HSE06+D3(BJ) run on W3Mo2S10 (Cm), sheet, 2 layers finished: theoretical band gap = 1.7 eV